Formula; Space group; System; Functional; Remark; Result
amorphous In-Ga mixed oxide with a molar In-to-Ga ratio of 1:5; -; "O atom (bonded to 1 In and 2 Ga; 2.79 Å from the defect) at an O vacancy holding one H (charge -1; as H on metal; the missing O was bonded to 1 In and 2 Ga; nearest metals In at 1.9 Å, Ga at 2.0 Å, Ga at 2.8 Å, Ga at 3.5 Å and Ga at 3.6 Å)"; DFT (r2SCAN); "such values missed their lab check; a learned potential made the glass; it may ionize in a larger cell; metals trap two of the electrons, and in HSE06 such forms are almost never as stable as charge +1"; "¹⁷O quadrupolar coupling constant C_Q 5.76 MHz; quadrupolar asymmetry 0.35"
zinc blende ZnO with In on 12.5% of the cation sites and compensating vacancies on 6.25% of the cation sites; -; stress-free, one quasi-random Zn39In6O48 cell; r2SCAN+rVV10; -; "ECN of Zn 3.9; mean bond length around Zn 1.962 angstrom; ECN of In 4.4; mean bond length around In 2.102 angstrom; ECN of O 3.7; mean bond length around O 1.976 angstrom"
thermal ALD of Ru on Ru(10-11) using Ru(Me-amd)2(CO)2 and O2; -; doses: 10 Pa for 2 s then 100 Pa for 10 s, with 5 s purges, Me-amd: N,N'-dimethylacetamidinate; a mean-field microkinetic model on RPBE//rev-vdW-DF2 (worse than guessing on published processes); "this model missed its lab check; the precursor already loosens a ligand as it lands; the model has no sink for the precursor's carbon, so any that stays limits growth; saturation is unsure, as dense layers rebuild the surface; no growth of Ru, with solid RuO2 favoured; that may be false, as this functional puts deposition too far uphill"; "net Ru deposition per ALD cycle at 100 °C 0.00 atoms/nm²; net Ru deposition per ALD cycle at 200 °C 0.00 atoms/nm²"
one P guest atom on free-standing monolayer 1H-WS2 with a top-and-bottom pair of V_S (closest possible); -; where it lands; r2SCAN+rVV10; -; "perpendicular distance to the sheet mid-plane 1.51 angstrom; net atomic charge of P from Bader analysis -0.56 e; local moment of P in the PAW sphere 0.19 Bohr magnetons; minimum P(guest)–W(sheet) distance 2.35 angstrom; largest atomic shift in the 2D host lattice 0.23 angstrom; total magnetic moment μ_tot (spin contribution) 1 Bohr magnetons"
cyclo[CH(SiH3)CHCHCHCH] on NiSi(010) with mixed Ni–Si termination (cell axes ordered b < a < c); -; -; detailed balance with unit sticking on rev-vdW-DF2; this method missed its lab check on binding energies; "log10 of the rate constant for desorption in s⁻¹ at 200 °C -8.3; log10 of the rate constant for desorption in s⁻¹ at 300 °C -3.3; log10 of the rate constant for desorption in s⁻¹ at 400 °C 0.2"
gaseous Si(OMe)3(dmae); -; name: (2-dimethylaminoethoxy)trimethoxysilane; ωB97M-V//ωB97X-D3(BJ); not checked against measurements; "vertical ionization energy 8.18 eV; first adiabatic ionization energy 7.29 eV"
Ga-site vacancy close to the HfO2/GaAs(110) interface; -; 3.3 Å into the GaAs from interface 2, the lower (110) face of GaAs against HfO2, at a site bonded to 4 As; HISS; "one site in one model; a metastable level in HSE06; a broken-symmetry spin state; the same calculation in HSE06 missed its lab check"; "trap energy ET − EV for the 0/-1 transition, with respect to the GaAs valence band 0.16 eV; trap energy ET − EV for the -1/-2 transition, with respect to the GaAs valence band 0.59 eV"
gas-phase ligand exchange Mo((CH3)3CN)2(N(CH3)2)2 + BH3 → MoH((CH3)3CN)2(N(CH3)2) + BH2N(CH3)2; -; -; transition-state theory with Eckart tunneling on r2SCAN-D4//ωB97X-D3(BJ); "not checked against measurements; in ωB97M-V at 300 °C it's limited by collisions, so only an upper bound; overstated, as the saddle lies below the reactants"; "log10 of the high-pressure-limit rate constant (cm³ molecule⁻¹ s⁻¹) at 100 °C -9.2; log10 of the high-pressure-limit rate constant (cm³ molecule⁻¹ s⁻¹) at 200 °C -9.2; log10 of the high-pressure-limit rate constant (cm³ molecule⁻¹ s⁻¹) at 300 °C -9.1; log10 of the high-pressure-limit rate constant (cm³ molecule⁻¹ s⁻¹) at 400 °C -9.1"
HfO2(-111) (monoclinic, hydroxylated, 2.3 terminal OH + 2.3 bridging OH + 2.3 H2O per nm²); -; C atom (bonded to H and 2 C, and to Hf of the surface) of intact adsorbed hexafluoroacetylacetone (enol), coverage 0.76 per nm²; PBEsol ΔSCF on r2SCAN+rVV10 geometries; "not checked against measurements; at best metastable, as a reacted form is lower; a bond of the surface opens"; C 1s binding energy shift vs. C bound to H and 2 C in gaseous hexafluoroacetylacetone -2.68 eV
Ge dangling bond with three Ge back-bonds in the near-interface region of Ge(001) covered by SiO2; -; 1.1 Å into the Ge from interface 2, total charge 0, reaction: Ge• + HF → Ge-F + H; LC-ωPBE + transition-state theory with a kT/h prefactor; "one path at one site in one model; a route with other bond changes is lower; not checked against measurements"; "common logarithm of the forward rate coefficient in s⁻¹, with zero-point correction, at 125 °C -13.2; common logarithm of the forward rate coefficient in s⁻¹, with zero-point correction, at 400 °C -2.3; zero-point-corrected log10 of the reverse reaction rate in s⁻¹ at 125 °C 2.8; zero-point-corrected log10 of the reverse reaction rate in s⁻¹ at 400 °C 7.2"
β-Ga2O3; C2/m; Bi on Ga's site, on the Ga site with 6 O neighbours at a mean 2.00 Å, net spin 1 μB at charge +1 and 0 μB at charge 0; DD-r2SCAN + one-dimensional multiphonon theory with HSE06 coupling; "the host also self-traps holes; such values missed their lab check badly, and real capture can be far faster"; hole capture cross-section σp at 300 K via direct multiphonon emission, defect charge q = 0 before capture 2e-24 cm²
Mo2 supported on Si(100)-2×1 saturated with OH and H (one of each per dimer, all OH on the same side of the row); -; lowest form found, including any reaction with the surface; rev-vdW-DF2; "the same calculation in r2SCAN+rVV10 missed its lab check; may include a change of the surface itself; an atom lies within the surface; the lowest form lies wholly beneath the top layer; it reacts with the surface, and a lower structure may well be missing"; "cluster binding energy per atom vs. separated adatoms on the surface (positive = bound) 0.28 eV; formation energy per atom with respect to bulk metal 2.15 eV; cluster binding energy per atom with respect to atoms in vacuum (> 0 if bound) 4.61 eV"